Relaxed structures from a DFT study of Al on Si's site at the C core of the Frank partial of vacancy type in SiC (P63mc)

They can include metastable forms and reference structures, such as a clean host or a free molecule. Learned potentials proposed many of the starting structures, and made any amorphous part.

The defect in the dipole's cell (AlC360Si359, charge +1), relaxed in r2SCAN:
720
Lattice="15.9459 -19.0004 0.0069 16.0182 19.0004 0.1043 0 0 12.3107" pbc="T T T"
C 15.936 -9.073 0.032
Si 19.473 -8.43 0.05
C 14.2 -6.49 0.05
C 21.252 -8.991 0.052
C 19.482 -6.544 0.072
Si 15.986 -5.931 0.068
Si 21.237 -5.863 0.075
C 16.035 -4.06 0.104
C 21.255 -3.998 0.095
C 10.724 -3.724 0.065
Si 17.8 -3.438 0.11
Si 12.562 -3.348 0.101
C 17.878 -1.565 0.15
C 8.988 2.873 0.116
Si 10.74 3.758 0.149
Si 21.248 3.99 0.147
C 10.689 5.609 0.114
Si 7.111 5.761 0.066
C 16.01 5.93 0.122
C 21.274 5.851 0.106
Si 12.461 6.38 0.117
Si 17.771 6.572 0.115
C 7.125 7.662 0.063
C 12.468 8.255 0.096
C 17.768 8.464 0.091
Si 10.661 8.686 0.086
Si 15.992 9.079 0.091
C 10.663 10.565 0.065
C 12.706 -1.519 0.181
Si 11.009 -0.881 0.239
Si 16.141 -0.936 0.16
Si 21.361 -0.913 0.151
C 16.128 0.929 0.191
Si 14.396 1.551 0.202
Si 19.542 1.552 0.222
C 14.294 3.409 0.159
C 19.492 3.422 0.156
Si 16.035 4.058 0.151
C 11.047 0.91 0.27
C 21.277 0.916 0.304
Si 9.246 1.052 0.381
Al 6.252 0.335 1.264
C 25.256 0.462 1.347
C 8.018 -3.351 1.388
C 2.618 -2.911 1.449
Si 4.44 -2.295 1.427
C 4.387 -0.378 1.389
Si 0.769 0.325 1.435
C 16.774 -16.75 1.475
C 18.612 -14.192 1.524
C 13.23 -14.037 1.503
Si 15.027 -13.486 1.516
C 15.041 -11.569 1.544
C 9.73 -11.1 1.518
Si 13.285 -10.824 1.537
C 7.945 -8.391 1.499
Si 11.517 -8.154 1.539
C 6.169 -5.678 1.477
Si 7.979 -5.249 1.454
Si 24.229 -1.103 1.54
C 30.88 -0.306 1.542
Si 27.181 0.532 1.481
C 6.343 2.406 1.496
Si 2.652 2.887 1.479
Si 20.396 -13.499 1.551
C 20.398 -11.576 1.575
Si 18.603 -10.989 1.564
C 18.598 -9.092 1.582
C 13.268 -8.932 1.555
C 23.924 -8.744 1.601
Si 16.83 -8.455 1.578
Si 22.118 -8.301 1.597
C 16.846 -6.566 1.604
C 22.119 -6.435 1.611
C 11.526 -6.272 1.557
Si 18.612 -5.935 1.615
Si 13.345 -5.838 1.591
Si 23.866 -5.709 1.601
C 18.649 -4.063 1.643
C 13.405 -3.987 1.638
C 23.845 -3.889 1.599
Si 15.19 -3.421 1.649
Si 20.4 -3.403 1.643
Si 9.832 -3.042 1.605
Si 25.498 -2.976 1.593
C 29.106 -2.934 1.568
C 27.362 2.521 1.565
Si 29.182 3.027 1.578
Si 8.02 3.339 1.629
Si 23.876 3.8 1.578
C 8.032 5.236 1.617
C 23.931 5.646 1.589
Si 25.752 6.002 1.602
Si 9.776 6.108 1.645
Si 20.414 6.508 1.643
C 9.797 7.986 1.627
Si 7.981 8.381 1.605
C 15.123 8.423 1.634
C 20.416 8.39 1.621
Si 23.993 8.719 1.608
Si 13.33 8.944 1.631
Si 18.655 9.078 1.625
C 13.319 10.842 1.608
C 18.641 10.977 1.607
Si 11.511 11.301 1.602
Si 22.202 11.41 1.602
Si 16.856 11.633 1.604
C 11.495 13.214 1.59
C 16.838 13.553 1.584
Si 13.216 14.088 1.582
Si 18.633 14.172 1.578
Si 14.965 16.754 1.557
C 15.284 -1.555 1.697
C 20.493 -1.543 1.684
Si 13.561 -0.92 1.722
Si 18.736 -0.937 1.693
C 13.566 0.923 1.748
Si 16.962 1.562 1.729
C 11.678 3.318 1.699
C 16.895 3.438 1.694
C 22.091 3.36 1.69
Si 13.414 3.992 1.693
Si 18.642 4.056 1.69
C 13.371 5.841 1.661
C 18.64 5.932 1.658
Si 15.127 6.538 1.657
C 9.971 -1.202 1.795
C 18.697 0.928 1.75
Si 11.832 1.508 1.796
Si 22.168 1.515 1.882
C 8.785 -0.164 2.039
C 7.417 -0.66 2.494
Si 24.477 1.276 2.833
Si 7.202 -2.549 2.882
Si 3.517 0.306 2.928
C 14.035 -16.691 3.009
Si 15.864 -16.095 3.019
Si 12.379 -13.298 3.046
Si 8.85 -7.86 3.039
C 8.84 -5.962 3.015
Si 5.315 -4.949 3.007
C 5.354 -2.996 2.968
C 1.685 -0.323 2.974
C 28.053 -0.27 3.043
C 3.574 2.247 3.009
Si 5.384 2.955 3.026
C 15.909 -14.17 3.051
Si 17.706 -13.549 3.067
C 17.715 -11.632 3.096
C 12.383 -11.385 3.072
Si 15.94 -10.967 3.089
Si 21.261 -10.876 3.124
Si 10.637 -10.573 3.061
C 15.936 -9.072 3.11
C 21.252 -8.991 3.131
C 10.602 -8.682 3.071
Si 14.18 -8.368 3.102
Si 19.473 -8.43 3.128
Si 24.799 -8.038 3.141
C 14.2 -6.489 3.128
C 24.8 -6.168 3.139
Si 15.986 -5.931 3.146
Si 10.667 -5.585 3.096
Si 26.521 -5.267 3.135
C 10.719 -3.717 3.147
Si 22.993 -3.315 3.137
C 26.492 -3.338 3.129
Si 28.155 -2.333 3.102
C 23.157 -1.419 3.111
Si 29.95 0.356 3.078
C 24.696 3.094 3.095
Si 26.541 3.325 3.113
C 5.37 4.901 3.09
C 26.599 5.247 3.137
Si 7.111 5.76 3.143
Si 23.073 6.328 3.139
C 7.125 7.662 3.143
C 23.075 8.202 3.145
C 10.663 10.565 3.143
C 21.304 10.845 3.143
C 15.974 10.981 3.148
Si 14.174 11.553 3.143
Si 19.538 11.586 3.142
C 14.146 13.494 3.124
C 19.53 13.508 3.12
Si 15.926 14.187 3.119
C 15.896 16.116 3.1
Si 17.717 16.75 3.088
C 19.482 -6.544 3.15
Si 21.237 -5.863 3.153
C 16.035 -4.06 3.183
C 21.255 -3.998 3.173
Si 17.8 -3.438 3.188
Si 12.558 -3.345 3.181
C 17.877 -1.564 3.228
Si 16.139 -0.936 3.238
Si 21.361 -0.913 3.229
C 8.983 2.865 3.188
C 14.293 3.408 3.236
C 19.492 3.422 3.233
Si 10.735 3.752 3.226
Si 21.248 3.99 3.224
Si 16.034 4.058 3.228
C 10.688 5.606 3.191
C 16.009 5.93 3.2
C 21.274 5.851 3.184
Si 12.459 6.378 3.195
Si 17.771 6.572 3.193
C 12.468 8.254 3.174
C 17.768 8.464 3.169
Si 10.66 8.686 3.164
Si 21.32 8.954 3.156
Si 15.992 9.079 3.169
C 12.698 -1.517 3.263
Si 10.995 -0.88 3.318
C 16.126 0.929 3.267
Si 14.393 1.55 3.279
Si 19.542 1.552 3.299
C 11.039 0.91 3.357
C 21.277 0.916 3.382
Si 9.229 1.036 3.464
Si 6.269 0.286 4.324
C 4.462 -0.349 4.444
C 25.256 0.462 4.425
Si 7.976 -5.244 4.536
C 8.008 -3.343 4.474
C 2.627 -2.898 4.524
Si 4.455 -2.307 4.497
Si 0.766 0.326 4.514
C 16.773 -16.75 4.554
C 18.611 -14.193 4.603
C 13.23 -14.037 4.581
Si 15.027 -13.486 4.594
Si 20.394 -13.499 4.631
C 15.04 -11.569 4.622
C 9.729 -11.1 4.596
Si 18.603 -10.989 4.642
Si 13.285 -10.824 4.615
C 13.267 -8.931 4.633
C 7.945 -8.391 4.577
Si 11.516 -8.153 4.617
C 11.525 -6.27 4.635
C 6.167 -5.678 4.554
C 29.107 -2.933 4.646
Si 24.229 -1.103 4.617
C 30.879 -0.305 4.623
Si 27.181 0.532 4.559
C 6.33 2.306 4.558
C 27.362 2.521 4.643
Si 2.651 2.886 4.552
Si 14.965 16.755 4.635
C 20.397 -11.577 4.656
C 18.598 -9.092 4.66
C 23.925 -8.745 4.679
Si 16.83 -8.455 4.656
Si 22.118 -8.302 4.675
C 16.847 -6.566 4.682
C 22.119 -6.435 4.689
Si 18.613 -5.936 4.692
Si 13.345 -5.837 4.669
Si 23.866 -5.709 4.679
C 18.65 -4.063 4.72
C 13.404 -3.986 4.716
C 23.845 -3.889 4.676
Si 15.189 -3.421 4.727
Si 20.4 -3.403 4.72
Si 9.821 -3.028 4.687
Si 25.498 -2.976 4.671
Si 29.182 3.027 4.656
Si 8.031 3.316 4.704
Si 23.876 3.8 4.655
C 8.025 5.22 4.694
C 23.931 5.646 4.666
C 13.371 5.841 4.738
C 18.64 5.932 4.735
Si 25.752 6.002 4.68
Si 9.776 6.102 4.721
Si 15.127 6.538 4.735
Si 20.414 6.508 4.721
C 9.796 7.982 4.705
Si 7.981 8.38 4.683
C 15.123 8.423 4.712
C 20.416 8.391 4.699
Si 23.993 8.719 4.686
Si 13.33 8.944 4.708
Si 18.655 9.078 4.703
C 13.319 10.842 4.686
C 18.642 10.977 4.684
Si 11.511 11.301 4.68
Si 22.202 11.41 4.679
Si 16.858 11.634 4.682
C 11.496 13.215 4.668
C 16.841 13.557 4.662
Si 13.216 14.089 4.66
Si 18.638 14.174 4.654
C 15.281 -1.555 4.775
C 20.493 -1.543 4.761
Si 13.558 -0.919 4.8
Si 18.736 -0.937 4.771
C 13.568 0.924 4.827
C 18.697 0.928 4.827
Si 16.962 1.563 4.806
C 11.677 3.318 4.776
C 16.895 3.438 4.771
C 22.091 3.36 4.768
Si 13.413 3.991 4.77
Si 18.642 4.056 4.767
C 9.945 -1.187 4.887
Si 11.833 1.506 4.874
Si 22.167 1.515 4.959
C 8.768 -0.096 5.126
C 7.312 -0.575 5.591
Si 24.476 1.276 5.91
C 5.347 -2.999 6.045
Si 7.181 -2.529 5.956
C 1.705 -0.322 6.043
Si 3.537 0.316 6.014
C 14.035 -16.691 6.087
Si 15.865 -16.094 6.097
C 15.909 -14.17 6.129
Si 17.705 -13.551 6.144
Si 12.379 -13.298 6.124
C 12.382 -11.384 6.149
Si 10.636 -10.573 6.138
C 10.602 -8.681 6.148
Si 8.849 -7.859 6.116
C 8.839 -5.96 6.093
Si 5.314 -4.952 6.085
C 28.054 -0.269 6.122
C 3.575 2.245 6.087
Si 5.383 2.928 6.109
C 17.715 -11.633 6.174
Si 15.94 -10.968 6.167
Si 21.262 -10.878 6.201
C 15.936 -9.073 6.187
C 21.253 -8.992 6.209
Si 14.18 -8.368 6.179
Si 19.473 -8.431 6.205
Si 24.799 -8.038 6.219
C 14.2 -6.49 6.205
C 19.483 -6.545 6.228
C 24.8 -6.168 6.217
Si 15.986 -5.931 6.224
Si 21.238 -5.863 6.231
Si 10.666 -5.582 6.172
Si 26.521 -5.267 6.213
C 10.715 -3.712 6.224
Si 22.993 -3.315 6.214
C 26.493 -3.338 6.207
Si 28.155 -2.333 6.18
C 23.157 -1.419 6.189
Si 29.951 0.357 6.157
C 24.695 3.094 6.173
Si 26.54 3.325 6.191
C 5.376 4.88 6.16
C 26.599 5.247 6.215
Si 7.112 5.753 6.22
Si 23.073 6.328 6.217
C 7.125 7.656 6.22
C 23.075 8.202 6.223
C 17.768 8.464 6.246
Si 10.66 8.685 6.241
Si 21.32 8.954 6.233
Si 15.992 9.08 6.246
C 10.663 10.564 6.221
C 21.303 10.846 6.221
C 15.974 10.983 6.225
Si 14.175 11.554 6.22
Si 19.538 11.586 6.219
C 14.147 13.495 6.201
C 19.529 13.509 6.198
Si 15.928 14.189 6.197
C 15.901 16.119 6.176
Si 17.723 16.751 6.166
C 16.036 -4.06 6.259
C 21.255 -3.998 6.25
Si 17.8 -3.438 6.265
Si 12.557 -3.343 6.258
C 17.878 -1.564 6.305
C 12.694 -1.514 6.342
Si 16.14 -0.936 6.314
Si 21.361 -0.913 6.306
C 16.128 0.929 6.344
C 8.987 2.87 6.27
C 14.294 3.409 6.313
C 19.492 3.422 6.311
Si 10.739 3.755 6.304
Si 21.248 3.99 6.302
Si 16.035 4.058 6.306
C 10.688 5.607 6.269
C 16.01 5.93 6.277
C 21.274 5.851 6.262
Si 12.46 6.379 6.272
Si 17.771 6.572 6.27
C 12.468 8.254 6.251
Si 10.989 -0.877 6.397
C 11.049 0.912 6.442
Si 14.396 1.551 6.355
Si 19.541 1.552 6.376
C 21.276 0.916 6.459
Si 9.244 1.046 6.538
Si 6.303 0.265 7.387
C 8.002 -3.328 7.546
C 4.477 -0.351 7.52
C 25.256 0.462 7.502
C 16.776 -16.75 7.632
C 6.167 -5.676 7.632
Si 7.974 -5.239 7.61
C 2.628 -2.899 7.603
Si 4.454 -2.309 7.578
Si 0.778 0.327 7.591
Si 27.181 0.532 7.637
C 6.339 2.297 7.637
Si 2.652 2.885 7.634
C 18.612 -14.195 7.68
C 13.229 -14.037 7.658
Si 15.026 -13.486 7.672
Si 20.398 -13.509 7.706
C 15.04 -11.569 7.7
C 20.399 -11.584 7.731
C 9.729 -11.1 7.673
Si 18.604 -10.992 7.719
Si 13.284 -10.824 7.692
C 18.599 -9.094 7.738
C 13.267 -8.932 7.71
Si 16.831 -8.456 7.733
C 7.944 -8.392 7.654
Si 11.517 -8.153 7.693
C 11.526 -6.27 7.71
Si 13.346 -5.837 7.746
Si 25.498 -2.975 7.749
C 29.109 -2.932 7.724
Si 24.229 -1.103 7.695
C 30.887 -0.305 7.699
C 27.362 2.521 7.72
Si 29.182 3.028 7.734
Si 23.876 3.8 7.733
C 23.931 5.646 7.744
C 11.496 13.215 7.745
C 16.842 13.557 7.739
Si 13.217 14.089 7.737
Si 18.638 14.174 7.733
Si 14.969 16.756 7.713
C 23.925 -8.746 7.756
Si 22.119 -8.301 7.752
C 16.847 -6.567 7.759
C 22.119 -6.435 7.766
Si 18.613 -5.936 7.77
Si 23.867 -5.709 7.757
C 18.65 -4.063 7.798
C 13.405 -3.986 7.791
C 23.845 -3.889 7.754
Si 15.191 -3.421 7.803
Si 20.4 -3.403 7.798
Si 9.819 -3.03 7.766
C 20.494 -1.543 7.839
Si 18.737 -0.937 7.848
Si 8.031 3.318 7.781
C 16.896 3.439 7.848
C 22.09 3.36 7.845
Si 13.416 3.994 7.848
Si 18.643 4.056 7.845
C 8.025 5.22 7.773
C 13.372 5.842 7.816
C 18.64 5.932 7.813
Si 25.752 6.002 7.757
Si 9.777 6.103 7.799
Si 15.128 6.539 7.812
Si 20.414 6.508 7.798
C 9.796 7.983 7.782
Si 7.981 8.379 7.76
C 15.123 8.424 7.789
C 20.416 8.391 7.777
Si 23.992 8.719 7.763
Si 13.33 8.944 7.786
Si 18.655 9.078 7.78
C 13.32 10.843 7.763
C 18.642 10.977 7.762
Si 11.511 11.301 7.757
Si 22.202 11.41 7.757
Si 16.858 11.634 7.76
C 15.284 -1.555 7.851
Si 13.563 -0.918 7.875
C 13.576 0.924 7.905
C 18.698 0.928 7.905
Si 11.846 1.511 7.949
Si 16.963 1.563 7.883
C 11.681 3.321 7.855
C 9.939 -1.189 7.975
Si 22.167 1.515 8.037
C 8.758 -0.126 8.226
C 7.315 -0.588 8.68
Si 7.181 -2.534 9.044
Si 24.476 1.276 8.988
C 5.347 -3.001 9.126
C 1.714 -0.322 9.122
Si 3.551 0.314 9.097
C 14.036 -16.69 9.164
Si 15.866 -16.094 9.175
C 15.909 -14.17 9.206
Si 17.705 -13.551 9.222
Si 12.379 -13.298 9.201
C 12.382 -11.385 9.227
Si 15.94 -10.968 9.244
Si 10.636 -10.573 9.216
C 10.602 -8.682 9.225
Si 8.85 -7.861 9.192
C 8.84 -5.962 9.165
Si 10.668 -5.587 9.247
Si 5.313 -4.953 9.165
C 28.054 -0.269 9.197
Si 29.952 0.357 9.232
C 3.58 2.243 9.166
Si 5.388 2.924 9.188
C 5.378 4.878 9.238
Si 17.725 16.751 9.246
C 17.715 -11.633 9.251
Si 21.262 -10.877 9.277
C 15.937 -9.073 9.265
C 21.253 -8.992 9.285
Si 14.18 -8.368 9.256
Si 19.473 -8.431 9.283
Si 24.799 -8.038 9.296
C 14.201 -6.49 9.282
C 19.483 -6.544 9.305
C 24.8 -6.168 9.294
Si 15.987 -5.931 9.301
Si 21.238 -5.863 9.308
Si 26.521 -5.266 9.29
C 16.036 -4.06 9.336
C 21.255 -3.998 9.328
C 10.72 -3.718 9.297
Si 17.8 -3.438 9.343
Si 12.56 -3.345 9.334
Si 22.993 -3.315 9.292
C 26.493 -3.337 9.284
Si 28.156 -2.333 9.257
C 23.156 -1.419 9.266
C 8.991 2.876 9.349
C 24.695 3.094 9.251
Si 26.54 3.325 9.269
C 26.599 5.247 9.292
C 10.689 5.61 9.347
Si 7.112 5.754 9.299
C 21.274 5.851 9.339
Si 23.073 6.328 9.294
Si 17.772 6.572 9.348
C 7.125 7.657 9.297
C 23.075 8.202 9.3
C 12.468 8.255 9.329
C 17.768 8.464 9.324
Si 10.66 8.685 9.319
Si 21.32 8.954 9.311
Si 15.992 9.08 9.324
C 10.663 10.564 9.298
C 21.303 10.845 9.299
C 15.974 10.983 9.303
Si 14.175 11.554 9.298
Si 19.538 11.586 9.297
C 14.148 13.495 9.279
C 19.529 13.508 9.277
Si 15.928 14.189 9.275
C 15.903 16.119 9.255
C 17.879 -1.565 9.382
C 12.702 -1.517 9.415
Si 16.142 -0.936 9.391
Si 21.361 -0.913 9.384
C 16.13 0.929 9.423
Si 14.4 1.551 9.434
C 14.295 3.41 9.392
C 19.492 3.422 9.388
Si 10.744 3.76 9.382
Si 21.248 3.99 9.38
Si 16.036 4.058 9.384
C 16.01 5.931 9.355
Si 12.462 6.381 9.35
Si 11.004 -0.878 9.472
C 11.06 0.912 9.512
C 21.276 0.916 9.537
Si 19.541 1.552 9.454
Si 9.266 1.063 9.605
Si 6.305 0.274 10.491
C 8.013 -3.352 10.621
C 4.485 -0.352 10.614
C 25.256 0.462 10.58
C 16.776 -16.75 10.708
C 13.23 -14.037 10.736
Si 15.027 -13.486 10.749
C 7.945 -8.392 10.731
C 6.167 -5.678 10.71
Si 7.978 -5.25 10.686
C 2.629 -2.898 10.683
Si 4.458 -2.308 10.661
Si 0.773 0.326 10.666
Si 27.181 0.532 10.714
C 6.343 2.303 10.723
Si 2.655 2.885 10.714
C 18.612 -14.194 10.757
Si 20.395 -13.501 10.781
C 15.04 -11.569 10.777
C 20.397 -11.577 10.805
C 9.73 -11.1 10.751
Si 18.603 -10.989 10.796
Si 13.285 -10.824 10.77
C 18.598 -9.092 10.815
C 13.268 -8.932 10.788
C 23.925 -8.744 10.834
Si 16.83 -8.455 10.811
Si 22.118 -8.301 10.829
Si 11.517 -8.155 10.77
C 16.847 -6.566 10.837
C 22.119 -6.435 10.844
C 11.527 -6.272 10.787
Si 18.613 -5.935 10.847
Si 13.346 -5.838 10.823
Si 23.866 -5.709 10.834
C 23.845 -3.889 10.831
Si 9.828 -3.047 10.84
Si 25.498 -2.976 10.826
C 29.108 -2.933 10.801
Si 24.229 -1.103 10.773
C 30.883 -0.305 10.773
C 27.362 2.521 10.797
Si 29.182 3.027 10.811
Si 23.876 3.8 10.811
C 23.931 5.646 10.822
Si 25.752 6.002 10.835
Si 7.981 8.381 10.838
Si 23.993 8.719 10.84
C 13.319 10.842 10.841
C 18.642 10.977 10.84
Si 11.511 11.301 10.835
Si 22.201 11.41 10.835
Si 16.858 11.634 10.838
C 11.496 13.215 10.823
C 16.842 13.557 10.818
Si 13.216 14.089 10.815
Si 18.639 14.174 10.812
Si 14.967 16.756 10.79
C 18.649 -4.063 10.875
C 13.406 -3.987 10.868
Si 15.192 -3.421 10.881
Si 20.4 -3.403 10.875
C 15.287 -1.556 10.928
C 20.494 -1.543 10.917
Si 18.736 -0.937 10.926
Si 8.033 3.321 10.864
C 11.681 3.322 10.933
C 16.896 3.438 10.927
C 22.091 3.36 10.923
Si 13.417 3.994 10.926
Si 18.643 4.056 10.923
C 8.026 5.222 10.851
C 13.372 5.842 10.894
C 18.64 5.932 10.891
Si 9.777 6.105 10.878
Si 15.128 6.539 10.89
Si 20.414 6.508 10.876
C 9.796 7.984 10.86
C 15.123 8.423 10.867
C 20.416 8.391 10.854
Si 13.33 8.945 10.863
Si 18.655 9.078 10.858
C 9.963 -1.206 11.038
Si 13.566 -0.919 10.952
C 13.576 0.924 10.982
C 18.698 0.928 10.983
Si 11.846 1.513 11.028
Si 16.963 1.563 10.962
Si 22.167 1.515 11.115
C 8.783 -0.192 11.268
C 7.404 -0.655 11.663
Si 7.193 -2.548 12.114
Si 24.477 1.276 12.066
C 14.035 -16.691 12.241
C 8.842 -5.966 12.245
Si 5.315 -4.949 12.243
C 5.351 -2.995 12.206
C 1.693 -0.322 12.192
Si 3.531 0.306 12.189
C 3.58 2.246 12.246
Si 15.865 -16.095 12.252
C 15.909 -14.17 12.283
Si 17.706 -13.55 12.299
Si 12.379 -13.298 12.279
C 17.715 -11.632 12.328
C 12.383 -11.385 12.304
Si 15.94 -10.967 12.322
Si 10.637 -10.574 12.293
C 10.603 -8.683 12.303
Si 14.18 -8.368 12.334
Si 8.85 -7.862 12.27
Si 10.67 -5.59 12.326
Si 28.155 -2.333 12.335
C 23.157 -1.419 12.344
C 28.054 -0.269 12.275
Si 29.951 0.357 12.31
Si 5.39 2.951 12.279
C 24.695 3.094 12.328
Si 26.541 3.325 12.346
C 5.371 4.9 12.308
C 15.898 16.117 12.332
Si 17.72 16.75 12.325
Si 21.261 -10.876 12.354
Si 24.799 -8.038 12.374
C 24.8 -6.168 12.372
Si 26.521 -5.267 12.368
Si 22.993 -3.315 12.37
C 26.493 -3.338 12.362
C 26.599 5.247 12.37
Si 23.073 6.328 12.372
C 23.075 8.202 12.378
Si 21.32 8.954 12.389
C 21.304 10.845 12.377
C 15.974 10.982 12.38
Si 14.174 11.554 12.376
Si 19.538 11.586 12.375
C 14.146 13.494 12.357
C 19.53 13.508 12.355
Si 15.926 14.188 12.353
